Crystal  Space group  Method  Result  expt.
K16Si7O12  P-43n  r²SCAN  formation energy from the elements -1.70 eV/atom  -
Ag5VS4Cl2  Amm2  r2SCAN+rVV10  volume per atom 21.2 Å^3/atom  -
MgNiTi2O6  R3  r2SCAN+U  max. atomic moment 1.69 μ_B; μ0M 0.00 T; energy by which FM order is favored over the best competing order -1 meV per magnetic atom  -
YTcB2  Pnma  PBEsol, quasi-harmonic to first order  direction-averaged linear CTE at 300 K from PBEsol 6.3 ppm/°C; DFT-PBEsol average linear TEC in the range 300–1000 K 7.6 ppm/°C; average Grüneisen parameter at 300 K (PBEsol) 1.42; isochoric thermal pressure coefficient at 300 K calculated with the PBEsol functional 3.64 MPa/K  -
GaSb  I-4m2  r²SCAN  formation energy from the elements 0.07 eV/atom  GaSb (ZnS type, F-43m): formation enthalpy -41.7 kJ/mol (298 K)
Cs2NaCoCl6  Fm-3m  HSE06  calculated band gap 3.01 eV  -
La5CuBi3  P6_3/mcm  r2SCAN+rVV10  magnetic moment 0.28 μ_B/atom  -
KBiO2  C2/c  G₀W₀@r2SCAN (with r2SCAN's spin-orbit coupling added)  calculated min. direct gap (G0W0, incl. SOC) 3.19 eV; calculated Eg,dir − Eg (G0W0+SOC) 0.00 eV  -
Ti2Si2N5  P-3m1  r2SCAN+rVV10, for the best-conducting or the mean polarisation  interband onset energy (interband ε₂ = 1, best-conducting or average polarisation) 1.06 eV; lowest plasmon resonance energy (max-conductivity or avg. polarization) 1.26 eV  -
CsNa2CuO2  Pnnm  HSE06  calculated band gap 3.31 eV  -
AlSe  P6_3/mmc  r²SCAN  CBM effective mass 0.63 m_0  -
NaSnBr3  P31c  r2SCAN+rVV10  max. thickness-shear k² 7.1 %  -